- hydroxylated α-cristobalite SiO$_{2}$(101) (single silanols, 4.9 OH/nm²), reaction O-H* + SiH2(NEt2)2 → O-SiH(NEt2)2* + H2 (first ligand exchange), in-plane supercell area of 1.63 nm²: HSE06-D3(BJ)//r2SCAN+rVV10 (remark: r2SCAN+rVV10 missed its lab check on barriers) intrinsic activation energy (adsorbed state to transition state) 1.47 eV, E$_{TS}$ relative to the separated reactants 0.40 eV, reverse energy barrier from the product state before desorption 2.21 eV, effective barrier with desorption included (largest climb from any state to a later one along the reaction path) 1.47 eV
- Si(100)-(2×1), with one F on each dimer atom, etch step (*Ge)SiF3 → *GeF + SiF2(g) (SiF2 leaving; once the site has reacted with 2 F2; Ge in place of three of the site's Si neighbours), 1.18 nm² cell: HSE06-D3(BJ)//r2SCAN+rVV10 with a ωB97M-V cluster correction (remark: r2SCAN+rVV10 missed its lab check on barriers; a higher saddle may lie on the way; the saddle may be that of another motion) activation barrier 2.62 eV, activation energy of the reverse reaction, measured from an intermediate 1.16 eV, overall activation energy with desorption included, taken as the largest climb from any state to a later one 3.18 eV
- NH$_{2}$/NH-terminated β-Si$_{3}$N$_{4}$(10-10) (4.5 and 4.5 nm⁻², respectively), reaction NH2* + aniline → NHPh* + NH3 (surface group's replacement), in-plane supercell area of 1.32 nm²: rev-vdW-DF2//r2SCAN+rVV10 (remark: not checked against measurements) intrinsic activation energy (adsorbed state to transition state) 1.60 eV, E$_{TS}$ relative to the separated reactants 0.78 eV, reverse energy barrier from the product state before desorption 1.18 eV, effective barrier with desorption included (largest climb from any state to a later one along the reaction path) 1.60 eV
- clean Si(001)-2x1, reaction SiH4(g) → SiH3* + H* (dissociative adsorption) at neighbouring atoms of two dimers in one row (bare Ge and bare Ge), A = 2.36 nm² per surface cell: HSE06-D3(BJ)//r2SCAN+rVV10 (remark: r2SCAN+rVV10 missed its lab check on barriers; a state with two lone dangling bonds may have a lower, spin-polarized form) ΔE‡ (from the adsorbed state) 0.67 eV, transition state energy with respect to the isolated reactants 0.18 eV, reverse activation barrier E$_{a}$(rev) 1.72 eV, ΔE‡_overall, largest rise from any state to a subsequent one 0.67 eV
- amorphous HfO2 with 6.7 F per nm², etch step *HfF5 + *O + HF(g) + HF(g) → *HfF5-F + *O-H + HF(g) (HF splitting its H-F bond over HfF5 and O, with a second HF as the proton's relay), at a site where one Hf atom starts bonded to F at 1.89, F at 2.06, F at 2.09, F at 2.15, F at 2.16, O at 1.96 Å, 1.19 nm² cell: RPBE//r2SCAN+rVV10 (remark: not checked against measurements; one patch of a glass that a learned potential made; one site of one small amorphous model; the barrier may be largely the molecule's release from another site; the surface is metastable, as it has a lower form) barrier height measured from the adsorbed state 0.47 eV, TS energy relative to separated reactants -0.09 eV, activation energy of the reverse reaction, measured from an intermediate 0.50 eV
- clean (100) surface of TiN, reaction [CH3O]* + Ru(tmm)(CO)3 → [CH3O]Ru(tmm)(CO)2* + CO (Ru(tmm)(CO)3 = tricarbonyl(trimethylenemethane)ruthenium) at a full inhibitor layer of trimethoxy(propyl)silane (bound by Si(nPr)(OMe)3 → SiC5H13O2* + CH3O*; 1.7 per nm²), A = 1.78 nm² per cell: r2SCAN+rVV10 (remark: not checked against measurements; from a constrained structure, not a true saddle; its electronic state is in doubt; the constraint may raise the top) barrier height measured from the adsorbed state 2.25 eV
- H/GaN(000-1), reaction GaH(g) + H* → GaH2* (insertion in a surface bond) at a surface N atom, H on 3 of every 4 surface atoms, 1.05 nm² slab cell: rev-vdW-DF2//r2SCAN+rVV10 (remark: not checked against measurements) ΔE‡ (from the adsorbed state) 1.25 eV, transition state energy with respect to the isolated reactants -0.08 eV, reverse activation barrier E$_{a}$(rev) 1.28 eV
- bare hexagonal La2O3(0001), reaction HfCl4 → HfCl3* + Cl* (dissociative adsorption), A = 1.20 nm² per surface cell: HSE06-D3(BJ)//r2SCAN+rVV10 (remark: r2SCAN+rVV10 missed its lab check on barriers; a lower path may exist; the saddle may be that of another motion) ΔE‡ (from the adsorbed state) 0.68 eV, transition state energy with respect to the isolated reactants -2.65 eV, reverse activation barrier E$_{a}$(rev) 0.04 eV